Crystal; Symmetry; System; Method; Remark; Result
HfZrO4; Pc; N on O's site next to Y on Zr's site, polar orthorhombic phase, Hf and Zr in alternate (001) planes, charge 0, on the O site with 2 Hf at 2.04 to 2.13 Å and 1 Zr at 2.17 Å; DFT (r2SCAN); such values missed their lab check; "initial-state O 1s binding-energy shift from the perfect crystal (one atom 3.1 Å from the defect's centre) -0.30 eV; initial-state O 1s binding-energy shift from the perfect crystal (one atom 3.3 Å from the defect's centre) -0.10 eV; initial-state O 1s binding-energy shift from the perfect crystal (one atom 3.5 Å from the defect's centre) -0.17 eV; initial-state O 1s binding-energy shift from the perfect crystal (one atom 3.8 Å from the defect's centre) -0.14 eV; initial-state O 1s binding-energy shift from the perfect crystal (one atom 4.2 Å from the defect's centre) 0.04 eV"
monoclinic HfO2; P21/c; S on O's site next to S on O's site, charge +2, on the O site with 3 Hf at 2.04 to 2.14 Å; DFT (r2SCAN); such values missed their lab check; "initial-state O 1s binding-energy shift from the perfect crystal (one atom 3.6 Å from the defect's centre) 0.41 eV; initial-state O 1s binding-energy shift from the perfect crystal (mean over 2 atoms 3.7 Å from the defect's centre) 0.57 eV; initial-state O 1s binding-energy shift from the perfect crystal (one atom 3.9 Å from the defect's centre) 0.36 eV; initial-state O 1s binding-energy shift from the perfect crystal (one atom 4.1 Å from the defect's centre) 0.47 eV; initial-state O 1s binding-energy shift from the perfect crystal (one atom 5.2 Å from the defect's centre) 0.75 eV"
α-Al2O3; R-3c; Ca on Al's site next to a vacancy of Al, charge -2; DFT (r2SCAN); such values missed their lab check; "initial-state O 1s binding-energy shift from the perfect crystal (one atom 4.3 Å from the defect's centre) -1.90 eV; initial-state O 1s binding-energy shift from the perfect crystal (one atom 4.5 Å from the defect's centre) -1.88 eV; initial-state O 1s binding-energy shift from the perfect crystal (one atom 4.6 Å from the defect's centre) -1.39 eV"
A-type La2O3; -; H interstitial complexed with a Hf substitutional on La, charge +2, on the O site with 4 La at 2.37 to 2.45 Å; DFT (r2SCAN); such values missed their lab check; "initial-state O 1s binding-energy shift from the perfect crystal (one atom 0.5 Å from the defect's centre) 0.85 eV; initial-state O 1s binding-energy shift from the perfect crystal (one atom 2.5 Å from the defect's centre) 1.46 eV; initial-state O 1s binding-energy shift from the perfect crystal (mean over 2 atoms 2.7 Å from the defect's centre) 0.57 eV; initial-state O 1s binding-energy shift from the perfect crystal (one atom 3.1 Å from the defect's centre) -0.04 eV; initial-state O 1s binding-energy shift from the perfect crystal (one atom 3.2 Å from the defect's centre) 0.51 eV; initial-state O 1s binding-energy shift from the perfect crystal (one atom 3.3 Å from the defect's centre) 0.54 eV"